Simulation summary

## underdense amorphous InGaZnO4 of density 5.53 g/cm³, In atom (bonded to 6 O at 2.07 to 2.48 Å), sample 8, generated by quenching, no defect introduced
LAK on r2SCAN geometries results
remark: such values missed their lab check, which had only other elements; a learned potential made the glass
¹¹⁵In C_Q: -310 MHz